[TASK] O vacancy with 2 added F atoms near the amorphous HfO2/amorphous InGa3Zn2O8 interface, d_int = 0.1 Å (in a-HfO2, from interface #2) (remark: one site in one model; a metastable level in HSE06; the glass itself may hold the carrier; includes a wider rearrangement of the stack; involves a charge at which the stack's own anions bond to each other; the same calculation in HSE06 missed its lab check): E_t − E_v (+2/+1), a-InGa3Zn2O8 = 0.11 eV